Q: What does r2SCAN give for the pyrite-type zinc dioxide(210) surface (terminated by half a layer of O, with half a layer of Zn, half a layer of O and O beneath)?
A: The E_CBM − ESS (lowest unoccupied surface state) is 0.47 eV and the scalar surface stress ½ Tr f (positive if tensile) is 1.9 N/m.

Task: estimate the r2SCAN result for the (001) surface of NaPTeO5 (P-1) (ending in O over Na).
Answer: E_CBM − ESS (lowest unoccupied surface state) 0.33 eV and scalar surface stress ½ Tr f (positive if tensile) -0.2 N/m

Q: What does r2SCAN give for the V2Ba3O3S4(11-20) surface (P63) (Ba-terminated, with S beneath)?
A: The E_CBM − ESS (lowest unoccupied surface state) is 0.12 eV and the scalar surface stress ½ Tr f (positive if tensile) is 0.6 N/m.

Q: What does r2SCAN give for the (11-1) surface plane of ziesite (copper divanadate) (CuO3-terminated, with CuO beneath)?
A: The E_CBM − ESS (lowest unoccupied surface state) is 0.53 eV and the scalar surface stress ½ Tr f (positive if tensile) is 1.1 N/m.

Q: What does r²SCAN+rVV10 give for the C22H24CuN4O4(11-1) surface (P-1) (terminated by O (out of CONH), with half a layer of C2O2H4, 2 C, CH3, CNH (out of CONH) and CH beneath)?
A: The E_CBM − ESS (lowest unoccupied surface state) is 1.33 eV and the scalar surface stress ½ Tr f (positive if tensile) is 0.1 N/m.

Task: estimate the r²SCAN+rVV10 result for the C12H8FeN10(20-1) surface (C2/m) (H-terminated, with H (out of NH), C, C (out of CH), H, half a layer of C, C, H (out of CH), N, N, N (out of NH), 2 C, 2 N and Fe beneath).
Answer: E_CBM − ESS (lowest unoccupied surface state) 0.27 eV and scalar surface stress ½ Tr f (positive if tensile) -0.1 N/m

Task: estimate the r²SCAN+rVV10 result for the BiAgK2(100) surface (Cmcm) (K-terminated, with AgBi beneath).
Answer: E_CBM − ESS (lowest unoccupied surface state) 0.19 eV and scalar surface stress ½ Tr f (positive if tensile) 0.4 N/m

Task: estimate the r²SCAN+U result for the columbite cobalt(II) niobate(100) surface (terminated by half a layer of Co, with O beneath).
Answer: E_CBM − ESS (lowest unoccupied surface state) 0.23 eV and scalar surface stress ½ Tr f (positive if tensile) -2.6 N/m

Q: What does r2SCAN give for the 6H-Ru2InBa3O9(10-10) surface (terminated by half a layer of Ba2In2, with O beneath)?
A: The E_CBM − ESS (lowest unoccupied surface state) is 0.41 eV and the scalar surface stress ½ Tr f (positive if tensile) is 1.0 N/m.

Task: estimate the r2SCAN result for the CuTi2O10P2(10-1) surface (P21/c) (TiO2-terminated, with O beneath).
Answer: E_CBM − ESS (lowest unoccupied surface state) 0.41 eV and scalar surface stress ½ Tr f (positive if tensile) 1.8 N/m

Q: What does r²SCAN+U give for the NiBa2TeO6(01-12) surface (R-3m) (Ba-terminated, with O beneath)?
A: The E_CBM − ESS (lowest unoccupied surface state) is 0.16 eV and the scalar surface stress ½ Tr f (positive if tensile) is 0.5 N/m.

Task: estimate the r2SCAN result for the cubic inverse perovskite Ca3GeO(210) surface (terminated by half a layer of CaGe, with Ca2O beneath).
Answer: E_CBM − ESS (lowest unoccupied surface state) 0.23 eV and scalar surface stress ½ Tr f (positive if tensile) 0.2 N/m